LiRuF6 [R-3, No. 148], at 300 K by r²SCAN -> median phonon mean free path for heat conduction 7.7 nm, median group velocity of heat-carrying phonons 2.0 km s⁻¹, median lifetime of the phonons responsible for heat conduction 3.9 ps
Ba4Ga4SnSe12 [P-42_1c, No. 114], at 600 K by r2SCAN+rVV10 -> median phonon mean free path for heat conduction 8.2 nm, median group velocity of heat-carrying phonons 1.5 km s⁻¹, median lifetime of the phonons responsible for heat conduction 5.3 ps
CuSc5S8 [F-43m, No. 216], at 300 K by r²SCAN -> median phonon mean free path for heat conduction 63 nm, median group velocity of heat-carrying phonons 2.8 km s⁻¹, median lifetime of the phonons responsible for heat conduction 19 ps
CuGeON [Pmc2_1, No. 26], at 600 K by r²SCAN -> median phonon mean free path for heat conduction 34 nm, median group velocity of heat-carrying phonons 2.9 km s⁻¹, median lifetime of the phonons responsible for heat conduction 10 ps
FrY3F10 [Fm-3m, No. 225], at 300 K by r²SCAN -> median phonon mean free path for heat conduction 26 nm, median group velocity of heat-carrying phonons 2.1 km s⁻¹, median lifetime of the phonons responsible for heat conduction 14 ps
Ba3MgRu2O9 [P63/mmc], at 300 K by r²SCAN -> median phonon mean free path for heat conduction 28 nm, median group velocity of heat-carrying phonons 2.7 km s⁻¹, median lifetime of the phonons responsible for heat conduction 11 ps
farringtonite-type Co3(PO4)2 [P2_1/c, No. 14], at 300 K by r2SCAN+U -> median phonon mean free path for heat conduction 19 nm, median group velocity of heat-carrying phonons 2.8 km s⁻¹, median lifetime of the phonons responsible for heat conduction 6.1 ps
Ca2LaRuO6 [Pc, No. 7], at 600 K by r²SCAN -> median phonon mean free path for heat conduction 12 nm, median group velocity of heat-carrying phonons 3.2 km s⁻¹, median lifetime of the phonons responsible for heat conduction 3.5 ps
Li16Nb2ON8 [R-3], at 600 K by r²SCAN -> median phonon mean free path for heat conduction 10 nm, median group velocity of heat-carrying phonons 5.2 km s⁻¹, median lifetime of the phonons responsible for heat conduction 1.6 ps
ZnBeTe2 [Pmc2_1, No. 26], at 600 K by r2SCAN+rVV10 -> median phonon mean free path for heat conduction 66 nm, median group velocity of heat-carrying phonons 2.1 km s⁻¹, median lifetime of the phonons responsible for heat conduction 27 ps
CoO [R-3m], at 600 K by r2SCAN+U -> median phonon mean free path for heat conduction 8.6 nm, median group velocity of heat-carrying phonons 3.4 km s⁻¹, median lifetime of the phonons responsible for heat conduction 2.6 ps
MgZr4O9 [C2/m, No. 12], at 300 K by r²SCAN -> median phonon mean free path for heat conduction 23 nm, median group velocity of heat-carrying phonons 3.6 km s⁻¹, median lifetime of the phonons responsible for heat conduction 5.7 ps